Computed values

- TaW2Mo2 [R-3m], (10-11) surface, 11.2 Å film: r2SCAN work function Φ 3.72 eV